Calculated properties

Formula & Case & Theory & Remark & Result \\
\hline
interstitial O$_{2}$ in amorphous InGaZnO_x (In:Ga:Zn = 4:2:3) & at a site next to a void, relaxing in charge state 0 to triplet O$_{2}$ with one O not bonded to any metal and the other bonded to In at 2.58 Å, Fermi level at the CBM, relative to O$_{2}$ gas & HSE06 (relaxed in HSE06) & a learned potential made the glass; not checked against measurements, and a related check on crystals missed; without dispersion; one site in one model & energy of formation for charge state 0 1.41 eV; energy of formation for charge state -1 0.50 eV; energy of formation for charge state -2 -0.18 eV \\
gaseous CH3CNH & - & ωB97M-V//ωB97X-D3(BJ) & not checked against measurements & adiabatic ionization energy 6.16 eV \\